Simulation summary

Compound  Space group  System  Method  Remark  Result
Ag5Pd6Mg(010) slab  Cmmm  6.0 Å film  HSE06  doubtful  mean density of states in a window of roughly ±0.2 eV centred on E_F 0.414 states/eV per atom
TiCo2Al2  -  (100) film, about 11 Å thick, with Cu for the outermost Al  GGA-PBEsol  -  mean density of states in a window of roughly ±0.2 eV centred on E_F 0.778 states/eV per atom; degree of spin polarisation around E_F -8.16 %; maximum atom-resolved spin moment 1.107 μB